Formula  Case  Theory  Remark  Result
orthorhombic HfO2 (Pbcn, nonpolar) with cation substitution levels of 6.25% Y and 6.25% Sc and a compensating O-site vacancy fraction of 3.12%  zero external stress, random alloy modelled by one Hf28Y2Sc2O62 SQS  r2SCAN  not checked against measurements  shortest edge of the pseudocubic cell 4.955 Å; middle edge of the pseudocubic cell 5.240 Å; longest edge of the pseudocubic cell 5.710 Å
bare Ru(0001) slab  reaction Ru(EtCp)2 → C14H17Ru* + H* (by C-H scission; Ru(EtCp)2 = bis(ethylcyclopentadienyl)ruthenium) at a full inhibitor layer of isopropanol (bound by iPrOH → C3H7O* + ½ H2; 3.8 per nm²), cell footprint 1.57 nm², gas pressure set to 10 Pa  transition-state theory on rev-vdW-DF2//r²SCAN+rVV10  not checked against measurements; an unconfirmed saddle; assumes that the H is carried off; the inhibitors move aside, over an unknown barrier; with estimated vibrations  log10 of the net rate per site in s⁻¹, ignoring competing reactions (150 °C) -7.5; log10 of the net rate per site in s⁻¹, ignoring competing reactions (250 °C) -6.4; log10 of the net rate per site in s⁻¹, ignoring competing reactions (350 °C) -5.6